Computed values

With r²SCAN, we obtain for arsenic substituting for oxygen in monoclinic hafnium oxide (space group P21/c) (4-fold Hf-coordinated O site, mean distance 2.20 Å, total magnetic moment 0 μB for q = +3 and 1 μB for q = +2, metastable configuration for q = +2) (remark: it has rearranged away from the named sites; one charge is never the lowest (negative U); the host also self-traps holes; such energies were too low in their lab check) a vertical emission energy if radiative (hole capture at charge +2) of 1.10 eV.

With HISS, we obtain for Ni on Al's site in wurtzite AlN (space group P63mc) (net spin 3 μB at charge 0 and 2 μB at charge -1) (remark: such values missed their lab check) a vertical emission energy if radiative (electron capture at charge 0) of 3.52 eV, a vertical photoionization energy (electron release from charge -1) of 5.01 eV, a vertical emission energy if radiative (hole capture at charge -1) of 1.61 eV and a vertical photoionization energy (hole release from charge 0) of 3.10 eV.